NbGa3(101) deposited on Bi2Se3(0001) by r²SCAN+rVV10 → shortest distance across 2.35 Å, interface dipole -0.59 eV
Ta2Te3(20-1) on top of 4H SiC(11-20) by r²SCAN+rVV10 with HSE06 band edges (remark: this method failed a lab check: a barrier's change between two metals on one substrate) → electron barrier 1.79 eV, hole barrier 1.35 eV
I41/amd Sn(100) on P41212 MgAs4(101) by r²SCAN+rVV10 with HSE06 band edges (remark: this method failed a lab check: a barrier's change between two metals on one substrate) → electron barrier 0.67 eV, hole barrier 0.73 eV
hexagonal C(0001) on top of SiGe(110) by r²SCAN+rVV10 with HSE06 band edges (remark: this method failed a lab check: a barrier's change between two metals on one substrate) → electron barrier 0.96 eV, hole barrier 0.05 eV
Cr(110) on TeO2(101) (paratellurite structure) by r²SCAN+rVV10 (remark: the interface didn't stay intact; this method failed its lab check) → work of separation 3.05 J/m², work of adhesion (at most twice the metal's surface energy) 3.05 J/m², contact angle 92 degrees
Cr(100) deposited on NiO(100) by r²SCAN+rVV10 (remark: this method failed a lab check: work of separation) → work of separation 3.74 J/m²
W(110)/B-type pentoxide-structured Nb2O5(111) stack by r²SCAN+rVV10 (remark: this method failed a lab check: a work of adhesion's change between two substrates) → work of separation 2.03 J/m², work of adhesion (at most twice the metal's surface energy) 2.03 J/m², contact angle 119 degrees
β-Ga2O3(100)–RuZn3 interface by r²SCAN with HSE06 band edges (remark: this method failed its lab check) → electron barrier 0.43 eV, hole barrier 3.75 eV
Rh(110) on top of InPO4(112) by r²SCAN+rVV10 with HSE06 band edges (remark: this method failed a lab check: a barrier's change between two metals on one substrate) → electron barrier 1.39 eV, hole barrier 3.14 eV
Pt(001)/HfO2(001) (baddeleyite type) stack by r²SCAN+rVV10 (remark: this method failed a lab check: a work of adhesion's change between two substrates) → work of separation 1.52 J/m², work of adhesion (at most twice the metal's surface energy) 1.52 J/m², contact angle 113 degrees
P4/nmm HfSiS(001) on P42/mnm NiF2(100) by r²SCAN+rVV10 with HSE06 band edges (remark: this method failed a lab check: a barrier's change between two metals on one substrate) → electron barrier 1.73 eV, hole barrier 4.26 eV
ZnAl2S4(100) deposited on RuIn3(001) by r²SCAN+rVV10 → work of separation 1.54 J/m², shortest distance across 2.44 Å, interface dipole 1.59 eV
RbPrSe2(10-11) deposited on MgGeN2(100) by r²SCAN+rVV10 with HSE06 band edges (remark: 4f levels left out) → valence offset (film less substrate) 1.26 eV, conduction offset (film less substrate) -0.39 eV
YAg(100) deposited on PrScO3(101) by r²SCAN+rVV10 → shortest distance across 2.15 Å, interface dipole 1.76 eV
BeTe(110) deposited on Ge(110), lattice match 2 by r²SCAN+rVV10 with dielectric-dependent hybrid r²SCAN band edges (remark: this method missed its lab check) → valence offset (film less substrate) -1.14 eV, conduction offset (film less substrate) 0.97 eV
P42/mnm RuO2(100) on Fm-3m Cu(110) by r²SCAN+rVV10 → work of separation 1.89 J/m², shortest distance across 1.92 Å, contact potential 1.24 eV